Calculated properties

* Au1 Rh1 Sn1 Ti1 (F-43m, No. 216): DFT-PBEsol (remark: without LO-TO splitting) maximum zone-center phonon frequency (no LO-TO splitting) 172 cm^-1
* Ag9 Zn1 (Pmmm, No. 47): PET-MAD-S 1.6 (machine-learned potential) (remark: without LO-TO splitting) maximum zone-center phonon frequency (no LO-TO splitting) 159 cm^-1
* Al3 Nb1 Ru4 (Cmmm, No. 65): PET-MAD-S 1.6 (machine-learned potential) (remark: without LO-TO splitting) maximum zone-center phonon frequency (no LO-TO splitting) 370 cm^-1
* Ga3 Si1 Sr4 (Pmm2, No. 25): PET-MAD-S 1.6 (machine-learned potential) (remark: without LO-TO splitting) maximum zone-center phonon frequency (no LO-TO splitting) 250 cm^-1
* sodium tellurate (Na2TeO4) (Cmcm, No. 63): DFT-PBEsol (remark: without LO-TO splitting) maximum zone-center phonon frequency (no LO-TO splitting) 813 cm^-1
* Au1 In1 Mn1 (I4mm, No. 107): DFT-PBEsol (remark: without LO-TO splitting) maximum zone-center phonon frequency (no LO-TO splitting) 186 cm^-1
* Bi8 Pt1 Rh2 Zn1 (I4/mmm, No. 139): DFT-PBEsol (remark: without LO-TO splitting) maximum zone-center phonon frequency (no LO-TO splitting) 133 cm^-1
* Au1 Cs2 P1 (Cmcm, No. 63): SevenNet-0 (machine-learned potential) (remark: doubtful: it relaxed to a cell whose proportions differ from the given one's by over 8%; without LO-TO splitting) maximum zone-center phonon frequency (no LO-TO splitting) 307 cm^-1